- PtPdRb4C4 (No. 12): PBE bulk modulus 33 GPa
- GaAlSr6N6 (No. 174): PBE bulk modulus 59 GPa
- InScO3 (No. 161): PBEsol bulk modulus 180 GPa
- zinc-blende SiGe (F-43m): r²SCAN bulk modulus 85 GPa